DFT results

According to HSE06 hybrid DFT, a Mo substitutional on Al in wurtzite AlN (total spin moment of 4 μB in the -1 charge state and 5 μB in the -2 charge state) has a transition level above valence band (-1/-2) of 5.07 eV and a transition level below conduction band (-1/-2) of 0.52 eV.

According to HSE06 hybrid DFT, the vacancy–Li complex (V$_{N}$–Li$_{Ga}$) in wurtzite GaN (space group P6$_3$mc) (charge 0, spin 1/2, about Cs symmetry, nucleus: Ga with 3 N at 1.89 to 1.90 Å, 3.47 Å from the atom with the most spin) (remark: this charge is never the stable one; the isotropic part lacks core polarization) has an isotropic ⁶⁹Ga hyperfine coupling a of 54.3 MHz and an axial ⁶⁹Ga hyperfine coupling b (A∥ = a + 2b) of 27.7 MHz.

According to r²SCAN+rVV10, a 4-atom Bi cluster on bare rutile TiO2(110) (unreacted with the surface) (remark: this method missed its lab check; depends on the slab's thickness) has an energy of the heaped or upright form less the flat-lying form of -0.69 eV.

According to r²SCAN ΔSCF on r²SCAN+rVV10 geometries, an F atom (in F4W; bonded to W, and to Al of the surface; one of 2 alike) of the adsorbed product of the step WF5* → WF4* + F* (earlier: WF6 dissociates at its bond to F) on bare (0001) surface of α-Al$_2$O$_3$ (θ = 0.73 nm⁻²) (remark: its lab check passed, but had no case like this; the product may have lower forms) has a core-level F 1s binding energy (from the vacuum level of the adsorbate-free surface, calibrated to one measured line) of 691.75 eV.

According to HSE06 hybrid DFT, the Zr–Mg complex (Zr$_{Sc}$–Mg$_{Sc}$) in cubic O$_3$Sc$_2$ (space group Ia$\bar{3}$) (ground-state configuration in each charge state) (remark: the pair may not be bound; not checked against measurements) has a relaxation volume (charge -2, Fermi level at the valence band top) of 5.7 Å³, a relaxation volume (charge -2, Fermi level at the conduction band bottom) of 3.1 Å³, a slope of the formation energy with tensile biaxial strain in the (001) plane (charge -2, Fermi level at the valence band top, minimum over orientations) of -76 meV/%, a slope of the formation energy with tensile biaxial strain in the (001) plane (charge -2, Fermi level at the valence band top, maximum over orientations) of -70 meV/%, a slope of the formation energy with tensile strain under uniaxial stress along [110] (charge -2, Fermi level at the valence band top, minimum over orientations) of -45 meV/% and a slope of the formation energy with tensile strain under uniaxial stress along [110] (charge -2, Fermi level at the valence band top, maximum over orientations) of -9 meV/%.

According to r²SCAN+rVV10, a Sn adatom on Au(111) (remark: this method missed its lab check on metal adatoms) has an adsorption energy from the free atom (negative if bound) of -3.738 eV.

At the rev-vdW-DF2//r²SCAN+rVV10 level, MoO2Cl2 adsorbed on bare NiO(100) (coverage 0.73 per nm², intact) (remark: not checked against measurements; no Hubbard U) shows an adsorption energy (negative if bound) of -1.78 eV.

According to HSE06 hybrid DFT, the F–Al complex (F$_{O}$–Al$_{Ge}$) in α-quartz GeO$_2$ (space group P3$_1$21) (charge -1, spin 1/2, about C1 symmetry, nucleus: O with 2 Ge at 1.72 to 1.79 Å, 1.79 Å from the atom with the most spin) (remark: this charge is never the stable one) has a net p spin on the atom (in its PAW sphere) of 0.046 electrons.

According to r²SCAN+rVV10//rev-vdW-DF2, the reaction TiCpCl3* → TiCpCl2* + Cl* on Si-terminated C54-TiSi2(111) precovered with 17.6 Ti per nm² (1.36 nm² surface supercell) (remark: the same calculation in rev-vdW-DF2 missed its lab check on clean surfaces' barriers; the program warned about an electronic state; an adsorbed state may be short-lived; it may split as it lands) has an activation barrier from the adsorbed reactant of 0.09 eV.

According to r²SCAN+rVV10 with HSE06 band edges, I on Te's site in Mg3CdTe4 (space group P-43m) (an ordered alloy, in the growth that favours it most, with chemical potentials relative to the elements of -1.32 eV for I and -1.03 eV for Te) (remark: not checked against measurements) has a formation energy with Fermi level at valence band top (charge +1) of -0.95 eV, a formation energy with Fermi level at valence band top (charge -1) of 4.26 eV and a formation energy with Fermi level in mid gap of 0.43 eV.

At the ωB97M-V/SMD//B3LYP-D4 level, the third activated complex of the reaction in which HF splits the silicon–oxygen bond of SiF$_3$-OSiH$_3$ (a cluster mimicking SiO$_2$) in aqueous solution (2 further explicit waters, etchant at 1 mol/L, associative path; at this point: Si-O breaks) shows a Si-O Wiberg bond order (bond to the leaving group) of 0.05, an intrinsic atomic orbital charge on the central Si of 2.08 e and an intrinsic atomic orbital charge on the leaving O of -0.87 e.

According to r²SCAN+rVV10 on rescaled rev-vdW-DF2 geometries, S in place of one Ta atom 3.7 Å below the N-terminated ε-TaN(10-11) surface (remark: the same calculation in rev-vdW-DF2 missed its lab check on pure metals; metastable, as a structure with a displaced host atom lies over 1 eV lower) has a substitution energy (S taken from gaseous H2S minus H2, Ta returned to solid Ta) of 7.58 eV.